{"formula": "C54 TiSi2 (011) twin boundary with Ru substituting for Ti", "case": "0.88 solute atoms nm⁻², cell setting with a shortest and c longest", "xc": "DFT-r2SCAN", "remark": "not checked against measurements; the solute's site lies off the boundary plane", "segregation energy from the same sort of site in bulk TiSi2 (negative if bound) (most stable site) [eV]": 0.09}